First-principles data

Compound; Symmetry; Case; Theory; Electronic density of states near the Fermi level (within about 0.4 eV) [states/eV per atom]; Elastic strain energy [meV/atom]; Average in-plane stress (σxx + σyy)/2 (tensile > 0) [GPa]
NaLaNiCuAs2; P-6m2; +1.6% biaxial strain in the (0001) plane; HSE06; 0.329; 6.108; 2.909